Calculated properties

amorphous SiO2 with 1.4 free OH per nm², etch step (*O)2SiF2 + HF(g) → (*O)SiF3 + *OH (HF breaking the Si-O back bond; once the site has reacted with 1 HF), at the Si that starts bonded to F at 1.58, F at 1.58, O at 1.59 and O at 1.61 Å, whose 1.59 Å bond breaks, 1.45 nm² cell / transition-state theory on r²SCAN+rVV10 (remark: this method missed its lab check on barriers; one patch of a glass that a learned potential made; one site of one small amorphous model; the surface is metastable, as it has a lower form) / decadic logarithm of the barrier-crossing frequency per vacant site in s⁻¹ from the gas at 1 Torr and 25 °C -4.6 / decadic logarithm of the barrier-crossing frequency per vacant site in s⁻¹ from the gas at 1 Torr and 250 °C -1.7 / decadic logarithm of the barrier-crossing frequency per vacant site in s⁻¹ from the gas at 1 Torr and 600 °C -0.1 / log10 k (k in s⁻¹, reaction from the adsorbed state, 25 °C) -3.2 / log10 k (k in s⁻¹, reaction from the adsorbed state, 250 °C) 3.4 / log10 k (k in s⁻¹, reaction from the adsorbed state, 600 °C) 6.9
bromine-passivated Ge(100)-2×1 surface with one bromine atom on each dimer atom, etch step (*Ge)2(*GeBr)GeBr + H2O(g) → (*Ge)2(*GeBr)Ge(OH) + HBr(g) (H2O replacing Br), 1.28 nm² surface cell / transition-state theory on HSE06-D3(BJ)//r²SCAN+rVV10 with a CCSD(T) cluster correction (remark: r2SCAN+rVV10 missed its lab check on barriers) / decadic logarithm of the barrier-crossing frequency per vacant site in s⁻¹ from the gas at 1 Torr and 25 °C -11.8 / decadic logarithm of the barrier-crossing frequency per vacant site in s⁻¹ from the gas at 1 Torr and 250 °C -5.9 / decadic logarithm of the barrier-crossing frequency per vacant site in s⁻¹ from the gas at 1 Torr and 600 °C -2.7 / log10 k (k in s⁻¹, reaction from the adsorbed state, 25 °C) -7.8 / log10 k (k in s⁻¹, reaction from the adsorbed state, 250 °C) 0.7 / log10 k (k in s⁻¹, reaction from the adsorbed state, 600 °C) 5.2
β-Si3N4(0001) with 6.0 NH2 and 6.0 NH per nm², etch step (*N)2(*NH)SiCl + Cl2(g) → (*N)(*NH)SiCl2 + *NCl (Cl2 breaking the Si-N back bond (to *N)), 1.50 nm² cell / transition-state theory on rev-vdW-DF2//r²SCAN+rVV10 (remark: r2SCAN+rVV10 missed its lab check on barriers; a lower path may exist) / decadic logarithm of the barrier-crossing frequency per vacant site in s⁻¹ from the gas at 1 Torr and 250 °C -26.6 / decadic logarithm of the barrier-crossing frequency per vacant site in s⁻¹ from the gas at 1 Torr and 600 °C -15.2 / log10 k (k in s⁻¹, reaction from the adsorbed state, 25 °C) -49.2 / log10 k (k in s⁻¹, reaction from the adsorbed state, 250 °C) -22.9 / log10 k (k in s⁻¹, reaction from the adsorbed state, 600 °C) -8.9
hydrogen-passivated Si(100)-2×1 surface with one hydrogen atom on each dimer atom, etch step H2O2(g) → H2O (near the surface, with no covalent bond to it) + O (on the site's neighbour Si and a further Si), with the surface's Si-Si parted (the first reaction of H2O2 near the C-Si back bond of (*Si)2(*SiH)CH; C in place of the reacting Si atom), 1.18 nm² surface cell / transition-state theory on HSE06-D3(BJ)//r²SCAN+rVV10 with a ωB97M-V cluster correction (remark: r2SCAN+rVV10 missed its lab check on barriers; another bond may react more easily) / decadic logarithm of the barrier-crossing frequency per vacant site in s⁻¹ from the gas at 1 Torr and 25 °C -9.0 / decadic logarithm of the barrier-crossing frequency per vacant site in s⁻¹ from the gas at 1 Torr and 250 °C -4.0 / decadic logarithm of the barrier-crossing frequency per vacant site in s⁻¹ from the gas at 1 Torr and 600 °C -1.2 / log10 k (k in s⁻¹, reaction from the adsorbed state, 25 °C) -4.5 / log10 k (k in s⁻¹, reaction from the adsorbed state, 250 °C) 2.6 / log10 k (k in s⁻¹, reaction from the adsorbed state, 600 °C) 6.4
amorphous Al2O3 with no adsorbates or capping groups, etch step CH3Cl(g) → CH3 (on 1 O) + Cl (on 1 Al), with the surface's O-Al and O-Al formed, and O-Al parted (CH3Cl breaking its C-Cl bond), 1.11 nm² surface cell / transition-state theory on RPBE//r²SCAN+rVV10 (remark: not checked against measurements; one patch of a glass that a learned potential made) / decadic logarithm of the barrier-crossing frequency per vacant site in s⁻¹ from the gas at 1 Torr and 250 °C -4.9 / decadic logarithm of the barrier-crossing frequency per vacant site in s⁻¹ from the gas at 1 Torr and 600 °C -1.9 / log10 k (k in s⁻¹, reaction from the adsorbed state, 25 °C) -2.7 / log10 k (k in s⁻¹, reaction from the adsorbed state, 250 °C) 3.8
Si0.5Ge0.5(100) with dimer Si sites terminated by OH and dimer Ge sites by H, in a side-to-side alternating pattern along the row, reaction O-H* + WF6 → O-WF5* + HF (first ligand exchange), 1.22 nm² surface cell / transition-state theory on HSE06-D3(BJ)//r²SCAN+rVV10 (remark: r2SCAN+rVV10 missed its lab check on barriers; one random arrangement of the alloy) / log10 of the number of barrier crossings per second per free site from the gas at 1 Torr, 100 °C -0.7 / log10 of the number of barrier crossings per second per free site from the gas at 1 Torr, 200 °C -0.5 / log10 of the number of barrier crossings per second per free site from the gas at 1 Torr, 300 °C -0.3 / log10 of the number of barrier crossings per second per free site from the gas at 1 Torr, 400 °C -0.1 / log10 of the surface reaction rate constant in s⁻¹, starting from the adsorbed state, at 100 °C 5.3 / log10 of the surface reaction rate constant in s⁻¹, starting from the adsorbed state, at 200 °C 7.0
bare GaAs(110), etch step *Ga + *AsH2 + HCl(g) → *Ga-Cl + AsH3(g) (HCl turning AsH2 into AsH3; once the site has reacted with 2 HCl), 1.35 nm² cell / transition-state theory on RPBE//r²SCAN+rVV10 (remark: not checked against measurements; a lower path may exist) / decadic logarithm of the barrier-crossing frequency per vacant site in s⁻¹ from the gas at 1 Torr and 25 °C -7.6 / decadic logarithm of the barrier-crossing frequency per vacant site in s⁻¹ from the gas at 1 Torr and 250 °C -3.0 / decadic logarithm of the barrier-crossing frequency per vacant site in s⁻¹ from the gas at 1 Torr and 600 °C -0.5